DFT results

| crystal | space group | theory | result |
|---|---|---|---|
| Al2GaAs3 | Cmc21 | PET-OMAD-S (machine-learned potential) | shear modulus (Hill average) 35.48 GPa; Young's modulus (Hill average) 90.84 GPa; highest zone-centre vibration of the computed cell 349.4 cm⁻¹; energy of mixing from GaAs and AlAs in the P63mc structure 3.393 meV/atom |
| Sc<sub>8</sub>AlGaN<sub>10</sub> | No. 166 | SevenNet-l3i5+D3(BJ) (machine-learned potential) | shear modulus (Hill average) 119.1 GPa; Young's modulus (Hill average) 300.6 GPa; elastic constant C11 382.6 GPa; elastic constant C12 139.7 GPa; elastic constant C13 108.1 GPa; elastic constant C33 417.5 GPa |